Calculated properties

LaBiAl2O6 in Imm2, -1.5% strain applied along the [100] axis by HSE06+BSE -> refractive index at 589 nm including excitonic effects 2.353